Relaxed structures from a DFT study of a P vacancy near the interface of Al2O3 on In-terminated InP(001)

They can include metastable forms and reference structures, such as a clean host or a free molecule. Learned potentials proposed many of the starting structures, and made any amorphous part.

A periodic cell (Al116H4In112O196P95, net moment 1 μB), relaxed in HSE06:
523
Lattice="11.8136 11.8136 0 -11.8136 11.8136 0 0.3338 0.4991 31.6408" pbc="T T T"
In -11.388 11.943 -0.003
O -3.969 10.789 0.127
H 4.291 13.387 0.075
In -5.424 17.434 0.092
In -0.324 6.289 0.177
O 7.348 10.591 0.152
In -2.622 15.217 0.179
In -2.836 3.037 0.253
In 2.686 3.292 0.25
In 0.279 11.792 0.257
In 5.743 12.023 0.283
In 2.752 14.71 0.393
In -5.703 11.92 0.461
In -0.512 17.331 0.62
In 8.766 9.246 0.81
In -3.01 9.124 0.888
In -8.96 9.039 0.962
In 2.945 9.14 1.016
P 4.482 16.371 1.476
P 4.482 4.671 1.611
P -1.518 4.647 1.728
P 7.419 13.46 1.677
P -4.314 13.676 1.672
P 1.488 1.652 1.802
P -4.582 7.378 1.782
P 1.385 7.409 1.817
P 10.597 10.636 1.763
P -4.258 19.078 1.8
P 1.304 19.114 1.779
P -7.292 10.609 1.966
P -1.304 10.623 1.951
P 1.367 13.372 1.999
P 4.599 10.582 2.1
O -1.177 16.507 2.631
In 5.925 14.962 3.116
In 3.038 17.847 3.142
In 0.003 3.156 3.196
In 3.053 6.045 3.227
In 8.965 12.016 3.169
In -2.92 12.132 3.205
In -5.891 15.003 3.167
In -3.001 6.043 3.273
In 6.077 8.868 3.298
In -5.902 8.977 3.341
In -8.84 12.094 3.345
In 0.065 20.818 3.265
In 0.043 9.017 3.353
In 2.963 12.007 3.444
In -2.69 17.739 3.389
In -0.017 14.993 3.46
P -1.453 1.694 4.717
P 1.533 4.589 4.692
P -1.481 7.518 4.74
P -10.28 10.513 4.745
P -4.347 10.525 4.676
P 7.522 10.486 4.682
P -7.3 13.542 4.746
P 4.536 13.516 4.746
P -4.379 16.383 4.746
P 7.355 16.379 4.733
P 4.477 7.526 4.758
P -1.49 13.471 4.847
P 1.642 16.412 4.768
P 4.42 19.319 4.752
P -1.379 19.394 4.808
P 1.525 10.458 4.854
In 0.039 0.201 6.175
In -2.937 3.128 6.202
In 3.003 3.156 6.215
In -5.872 6.078 6.22
In 0.057 6.067 6.181
In 5.988 6.071 6.212
In -8.822 9.041 6.22
In -2.911 9.057 6.195
In 8.944 9.059 6.237
In -5.84 11.991 6.17
In 6.009 11.965 6.15
In 0.134 17.901 6.213
In 3.041 9.011 6.267
In 0.03 11.979 6.25
In -2.947 14.949 6.288
In 3.064 14.943 6.257
P 1.522 1.668 7.675
P -1.436 4.607 7.668
P 4.487 4.621 7.694
P 1.521 7.54 7.695
P -4.389 7.58 7.675
P 7.443 7.58 7.689
P -7.325 10.528 7.671
P -1.446 10.502 7.713
P 4.52 10.529 7.685
P 10.406 10.547 7.699
P -4.407 13.446 7.73
P 7.436 13.449 7.692
P 1.541 13.47 7.694
P -1.401 16.443 7.684
P 4.502 16.432 7.738
P 1.546 19.394 7.73
In -2.893 6.109 9.135
In -8.809 12.007 9.142
In -2.874 17.927 9.148
In 0.046 3.141 9.151
In 3.012 6.086 9.164
In 0.047 9.032 9.159
In -5.86 9.055 9.155
In 5.972 9.051 9.17
In -2.903 11.99 9.184
In 3.021 11.996 9.155
In 8.928 12.005 9.174
In 5.983 14.947 9.172
In -5.866 14.959 9.173
In 0.061 14.955 9.158
In 3.023 17.913 9.183
In 0.051 20.876 9.169
P -4.358 4.641 10.631
P 1.508 4.639 10.634
P -1.42 7.561 10.648
P 4.495 7.558 10.641
P 1.511 10.534 10.625
P 7.448 10.527 10.649
P -7.35 13.491 10.64
P -1.412 13.476 10.644
P 4.482 13.489 10.639
P -4.366 16.457 10.621
P 1.514 16.46 10.642
P 1.515 22.366 10.639
P -4.384 10.516 10.652
P 10.402 13.483 10.654
P -1.413 19.394 10.653
P 4.504 19.38 10.655
In 2.985 3.17 12.087
In 0.054 6.104 12.144
In 5.994 6.11 12.131
In -2.903 9.035 12.107
In 2.973 9.027 12.057
In 8.915 9.044 12.115
In -5.835 12.042 12.095
In 0.052 12.002 12.14
In 5.99 12.041 12.097
In -2.878 14.993 12.081
In 2.997 14.984 12.082
In 8.942 14.997 12.095
In 0.056 17.926 12.145
In 5.999 17.923 12.136
In 2.974 20.848 12.062
In 11.865 12.011 12.152
P -7.351 10.518 13.479
P 4.464 10.516 13.47
P 1.503 1.748 13.595
P -1.411 4.619 13.633
P 4.484 4.622 13.573
P -4.315 7.554 13.644
P 1.518 7.609 13.62
P -1.464 10.519 13.602
P 10.351 10.525 13.613
P -4.355 13.549 13.556
P 1.504 13.559 13.58
P 7.461 13.552 13.564
P -1.418 16.435 13.619
P 4.486 16.436 13.575
P -4.321 19.371 13.64
P 1.52 19.428 13.625
In -8.779 12.033 14.912
In 3.036 12.034 14.902
In 3.007 6.089 15.032
In -5.825 9.142 14.955
In 5.985 9.144 14.955
In -2.903 12.073 15.042
In 3.008 17.903 15.033
In -0.042 9.012 15.103
In 8.912 12.079 15.052
In -5.865 14.965 15.057
In 0.03 14.986 15.146
In 5.946 14.967 15.061
In -0.038 20.832 15.11
In 0.033 3.171 15.163
In -2.853 6.054 15.164
In -2.857 17.866 15.157
P 4.599 7.567 16.431
P 1.404 10.728 16.368
P -7.17 13.267 16.449
P 4.631 13.275 16.449
P 4.606 19.376 16.431
P 1.404 22.544 16.381
P -4.545 10.751 16.456
P 7.264 10.754 16.457
P 1.564 4.678 16.585
P -1.421 13.449 16.622
P 10.398 13.444 16.636
P -4.39 16.377 16.627
P 7.421 16.38 16.629
P 1.555 16.494 16.579
P -1.32 7.437 16.73
P -1.326 19.253 16.725
In 2.956 9.098 17.437
In 2.963 20.909 17.433
In -3.011 9.098 17.523
In 8.802 9.105 17.523
In -8.771 14.729 17.647
In 3.029 14.736 17.652
In 6.313 6.423 17.949
In -5.499 6.423 17.96
In 0.309 12.261 18.144
In -2.99 14.775 18.138
In 8.828 14.785 18.133
In 0.312 0.443 18.171
In 0.472 6.153 18.44
O 1.483 7.939 18.367
In 6.029 12.157 18.444
In 0.456 17.973 18.429
O 1.487 19.749 18.359
In -5.778 12.149 18.453
O -4.529 8.096 18.596
O 7.279 8.101 18.588
O 1.494 2.031 18.78
O 1.485 13.841 18.79
O -4.063 13.207 19.141
O 7.746 13.217 19.131
O -7.41 15.12 19.16
O 4.393 15.133 19.162
H -2.215 4.023 19.267
O -9.125 10.122 19.295
O 2.675 10.129 19.295
O -3.202 10.216 19.34
O 8.612 10.221 19.343
H -2.217 15.825 19.27
O 3.339 5.979 19.671
Al 1.297 8.994 19.743
O 3.348 17.807 19.674
Al 1.308 20.807 19.734
O -6.185 10.252 19.805
O 5.618 10.251 19.806
O -7.508 12.485 19.759
O 4.303 12.494 19.753
O 0.672 4.601 19.909
Al -4.688 9.286 19.909
Al 7.117 9.29 19.898
O 0.653 16.408 19.895
Al 4.554 4.81 19.998
O -0.403 9.348 20.004
Al 4.556 16.635 20.004
O -5.785 17.628 19.951
O 6.035 17.633 19.966
O -0.392 21.164 19.99
O -0.318 11.79 20.057
O 11.503 11.795 20.088
Al 1.096 2.922 20.235
Al 1.08 14.735 20.242
Al -1.742 10.643 20.313
Al 10.083 10.648 20.312
Al -7.85 10.836 20.317
Al 3.954 10.845 20.311
O -0.116 6.947 20.631
O -0.127 18.758 20.611
Al -7.463 14.035 20.745
Al 4.336 14.053 20.736
Al 7.93 13.245 20.935
O -0.431 2.47 20.999
Al -3.882 13.231 20.952
O -0.441 14.281 21.032
Al 3.041 6.806 21.134
O 2.238 8.333 21.101
O -5.595 13.986 21.119
O 6.215 14.009 21.112
Al 3.046 18.62 21.144
O 2.237 20.141 21.097
O 2.562 2.929 21.235
O 2.548 14.761 21.241
O -2.322 12.256 21.317
O 9.489 12.263 21.323
Al 0.405 5.499 21.394
O -4.693 8.232 21.381
O 7.12 8.217 21.367
Al 0.4 17.313 21.377
Al -5.657 6.718 21.531
Al 6.152 6.7 21.518
Al -0.881 8.336 21.499
Al -0.867 20.148 21.486
O -2.283 9.535 21.598
O -7.091 15.823 21.586
O 4.709 15.835 21.593
O -2.272 21.329 21.577
Al -0.476 12.586 21.743
O -3.313 14.873 21.69
O 8.5 14.882 21.676
Al 11.333 12.616 21.791
O -8.662 10.654 21.981
O 3.13 10.671 21.976
Al -1.589 3.259 22.118
O 2.073 5.653 22.14
O 4.496 6.91 22.126
O 7.267 11.98 22.122
Al -5.155 15.476 22.108
Al 6.657 15.502 22.108
O 2.057 17.469 22.123
O 4.499 18.742 22.142
O -4.534 11.971 22.154
Al -1.595 15.078 22.153
O -7.569 12.982 22.35
O 4.235 13.001 22.325
O -0.928 4.888 22.402
O -0.924 16.715 22.398
O 1.179 12.743 22.535
O -4.915 17.246 22.529
O 6.883 17.261 22.546
Al 3.021 4.069 22.596
O -1.996 7.385 22.636
Al 8.436 8.552 22.637
Al 2.115 9.272 22.618
O -10.616 12.713 22.555
Al 3.01 15.908 22.601
Al 2.128 21.079 22.612
Al -3.384 8.571 22.681
O 0.3 9.056 22.68
O -1.973 19.201 22.658
O 0.313 20.87 22.663
Al -5.893 12.888 22.818
Al 5.916 12.919 22.77
Al -2.89 11.527 23.013
Al 8.901 11.544 22.992
Al -8.996 12.139 23.002
Al 2.801 12.173 22.967
O -0.997 11.471 23.171
O 10.792 11.459 23.197
O -0.897 2.29 23.431
O -0.903 14.197 23.516
Al -1.607 6.024 23.648
O -5.338 14.492 23.562
O 6.468 14.507 23.554
Al -1.576 17.832 23.665
O 1.551 3.729 23.765
O 2.832 8.114 23.78
O 8.468 9.983 23.802
O 1.563 15.565 23.8
O 2.833 19.931 23.788
O 4.094 4.758 23.862
Al 3.727 6.555 23.931
O -3.307 9.982 23.857
Al 0.946 13.882 23.944
O 4.079 16.612 23.868
Al -0.077 22.037 23.948
Al 0.984 2.041 23.954
O -4.262 7.713 24.031
O 7.56 7.695 24.019
Al -0.09 10.232 23.966
Al 3.769 18.413 23.964
Al -4.585 6.011 24.235
O 1.734 10.34 24.226
O -3.008 12.918 24.18
O 8.761 12.926 24.17
Al -4.551 17.788 24.208
O 1.745 22.161 24.216
O -2.923 5.191 24.445
O 6.081 12.266 24.526
O -9.071 13.066 24.544
O 2.724 13.091 24.506
O -2.895 16.988 24.458
O -0.151 6.37 24.605
O -5.697 12.261 24.589
O -0.145 18.166 24.671
Al -4.516 13.559 24.785
Al 7.257 13.571 24.792
Al 1.111 5.1 24.873
O 5.202 6.821 24.865
Al 1.148 16.917 24.936
O 5.23 18.654 24.917
Al 10.226 13.482 25.099
Al 2.324 8.978 25.241
Al 8.163 8.961 25.218
Al -1.583 13.517 25.16
Al 2.361 20.817 25.248
Al -3.687 8.97 25.301
O 0.191 1.475 25.42
O 2.548 5.95 25.375
O -0.858 9.585 25.41
O 0.2 13.255 25.415
Al -6.838 16.508 25.403
Al 4.967 16.525 25.402
O -5.075 16.633 25.433
O 6.732 16.61 25.425
O -0.867 21.371 25.372
O 2.574 17.789 25.452
O -5.496 9.594 25.615
O 6.291 9.581 25.642
O -2.415 7.595 25.776
O -2.405 19.391 25.776
Al -3.368 4.13 25.91
Al -0.501 7.785 25.892
Al -0.468 19.592 25.925
O -1.679 3.334 25.96
Al 5.301 8.161 25.993
Al 5.959 11.292 25.975
Al 3.619 13.326 26.008
Al -3.343 15.964 25.956
Al -6.449 8.19 26.098
Al -5.772 11.283 26.076
Al -8.168 13.283 26.068
O -7.282 14.889 26.13
O 4.551 14.883 26.112
O -1.631 15.188 26.099
O -4.014 14.33 26.22
O 3.671 8.796 26.342
O 7.739 14.305 26.267
O 1.197 8.343 26.404
O 1.215 20.153 26.382
O 3.689 20.628 26.36
O 0.961 4.32 26.47
O -2.1 12.325 26.541
O 9.675 12.281 26.495
O 0.996 16.158 26.538
O -7.27 11.899 26.747
O 4.484 11.917 26.683
O 8.555 9.752 26.815
Al 10.271 10.554 26.81
O -3.242 9.754 26.891
Al -1.569 10.547 26.885
Al 0.698 1.049 27.016
O 4.425 5.437 27.049
Al 0.723 12.832 26.994
Al 2.559 5.126 27.139
O 4.481 17.225 27.061
O -0.741 6.561 27.219
O 0.239 11.211 27.237
Al 2.555 17.004 27.225
O 0.237 23.039 27.167
Al -0.491 3.625 27.255
Al -2.509 6.646 27.26
O -5.241 7.482 27.252
O 6.443 7.531 27.258
O 6.825 12.057 27.338
O -9.469 13.31 27.312
O 2.349 13.364 27.278
O -0.741 18.43 27.347
Al -2.489 18.456 27.256
O -4.902 12.118 27.427
Al -0.411 15.475 27.37
O -3.149 5.022 27.463
O -3.231 16.916 27.487
Al 8.34 13.007 27.591
Al -3.413 13.137 27.626
Al 2.593 8.161 27.78
Al 2.57 19.965 27.765
Al 7.589 8.76 27.942
Al -7.067 15.516 27.884
Al 4.793 15.552 27.857
O -0.376 2.024 28.051
O 1.944 6.485 28.131
O -0.226 13.852 28.113
O 1.849 18.338 28.23
Al 5.452 6.378 28.339
Al -4.139 8.891 28.263
Al 5.579 18.17 28.28
O -0.984 21.26 28.254
O 3.016 3.844 28.364
O -1 9.437 28.394
O 3.068 15.698 28.375
Al 5.32 12.323 28.472
O 4.157 19.417 28.497
Al 0.277 6.163 28.57
O 4.209 7.775 28.564
Al -6.442 12.249 28.556
O -6.972 13.951 28.618
O 4.86 14.008 28.637
O 6.204 16.442 28.606
O -5.729 16.491 28.616
O -3.039 19.437 28.586
O -2.977 7.49 28.678
O -5.693 9.687 28.68
Al 0.421 10.361 28.741
O 8.682 14.408 28.742
O -3.33 14.539 28.731
Al 0.379 22.267 28.716
O -0.185 4.466 28.828
Al 0.204 18.079 28.795
O 1.964 21.417 28.821
O 2.014 9.573 28.874
Al -8.787 13.784 28.949
Al 3.058 13.826 28.886
Al 7.921 15.994 28.914
Al -4.028 16.084 28.949
O -0.103 16.313 28.978
O 9.014 11.975 29.057
O -2.59 12.182 29.09
O 6.678 9.605 29.159
O 3.637 12.013 29.239
O -8.139 11.996 29.342
Al 10.41 13.082 29.38
Al -1.077 12.984 29.45
Al -1.731 20.236 29.48
Al -6.654 8.569 29.583
Al -1.789 8.421 29.674
Al 5.287 8.603 29.725
O -3.296 9.589 29.746
O -0.296 7.165 29.817
O -0.154 23.573 29.826
O 0.056 11.666 29.901
O 6.349 12.075 29.906
O 5.986 7.021 30.034
O -5.753 7.07 29.955
Al -8.81 10.548 29.959
Al 3.008 10.607 29.988
Al 7.814 10.947 30.018
Al -3.787 11.241 30.005
O -5.369 12.096 30.032
O -0.522 19.085 30.025
O 1.671 2.156 30.12
Al 0.485 3.478 30.173
O 2.029 14.174 30.286
Al 0.608 15.27 30.3
O 9.14 9.541 30.393
O -3.712 4.739 30.626
O -3.834 16.676 30.616
O -0.993 2.48 30.727
O -7.692 9.388 30.688
O 4.228 9.532 30.709
O -0.695 14.105 30.787
H -7.634 14.877 30.813
O 1.21 4.715 31.206
O -1.482 8.408 31.435
O -9.762 10.846 31.394
O 2.14 10.928 31.475
O 1.25 16.405 31.483
In -5.08 6.107 31.632
